- bare Ru(10-10) following nitrogen adsorption, 1.1 × 10¹⁴ cm⁻² N added, periodic surface cell, 0.92 nm² in area: r²SCAN+rVV10 (remark: r2SCAN+rVV10's magnetism here may be an artefact) mean Bader charge before the modification (surface Ru bonded to 1 N of the added atoms) -0.04 e, mean Bader charge after the modification (surface Ru bonded to 1 N of the added atoms) 0.26 e, mean length of the intact back bonds to Ru before the modification (surface Ru bonded to 1 N of the added atoms) 2.633 Å, mean length of the intact back bonds to Ru after the modification (surface Ru bonded to 1 N of the added atoms) 2.671 Å
- reaction Mo(cyclo[CCHCHCHCH])(Cp)* → Mo(Cp)* + cyclo[CCHCHCHCH]* on Mo(321): harmonic transition-state theory on RPBE//rev-vdW-DF2 (remark: an adsorbate's ring lies on the surface, and has nearly left its metal) log10 of the forward rate constant in s⁻¹ (200 °C) 10.0, log10 of the forward rate constant in s⁻¹ (300 °C) 10.5, log10 of the forward rate constant in s⁻¹ (400 °C) 10.9
- Al(CH3)2ClI(ads) → Al(CH3)2Cl(ads) + I(ads) on Al/Cu-terminated η2-CuAl(001) in the b < c < a axis setting: optB88-vdW//rev-vdW-DF2 (remark: this method puts whole depositions too far uphill) reaction energy (each species adsorbed separately) -0.30 eV
- the second intermediate in the aqueous cleavage of the Si-Si bond of Si(OH)3-Si(SiH3)2GeH3 (a cluster model of SiGe) by water, 3 further explicit waters, in pure water, associative path; at this point: with the bond broken and a new group on the center: ωB97M-V/SMD//B3LYP-D4 intrinsic atomic orbital charge on the central Si 1.96 e, intrinsic atomic orbital charge on the leaving Si -0.46 e
- MgZnO2 (Pmc21) with Mo on 6.25% of the Mg sites (1.3×10²¹ cm⁻³), ordered alloy, periodic array of neutral dopants, at the undoped r2SCAN lattice, site symmetry 1, no spin-orbit coupling: HSE06 on r²SCAN geometries (remark: not checked against measurements; another form is close in energy, and other methods may prefer it) Fermi level above the conduction band edge 1.066 eV
- gaseous BMe2Ph, name: dimethyl(phenyl)borane: ωB97M-V//ωB97X-D3(BJ) C 2p share of the orbital emptied by vertical ionization 98 %, root-mean-square radius of the orbital emptied by vertical ionization 1.8 Å
- H-terminated Si(110) except at the reaction site, reaction SiH4(g) → SiH3* + H* (dissociative adsorption) at two top atoms that face each other across a trough (bare Si and bare Si), slab model with a 1.25 nm² lateral cell: transition-state theory on rev-vdW-DF2//r²SCAN+rVV10 (remark: r2SCAN+rVV10 missed its lab check on barriers; a barrierless path may exist) log10 of the rate of crossing the barrier in s⁻¹ (from the gas at 1 Torr, per free site, 400 °C) 4.4, log10 of the rate of crossing the barrier in s⁻¹ (from the gas at 1 Torr, per free site, 600 °C) 4.3, log10 of the rate of crossing the barrier in s⁻¹ (from the gas at 1 Torr, per free site, 800 °C) 4.3, log10 of the rate of crossing the barrier in s⁻¹ (from the gas at 1 Torr, per free site, 1000 °C) 4.3
- fluorinated rutile SnO2(110), with 9.3 F per nm², reaction Sn* + F* + NH3(g) → Sn(NH2)* + HF(g) at a top Sn atom (originally bonded to 5 O and 1 F), 1.29 nm² cell: r²SCAN+rVV10 (remark: not checked against measurements; a state may be metastable; sensitive to the slab's thickness) reaction energy of the ligand's uptake 0.36 eV